Calculated properties

- ordered In0.6Ga0.4P (I-4m2, tetragonal), uniaxially strained by +1.2% along [100]: LDA volume 23.1 Å³/atom
- ordered Mg0.75Zn0.25O (P4/mmm, tetragonal), uniaxially strained by -3.6% along [001]: HSE06@PBE calculated smallest direct gap 5.158 eV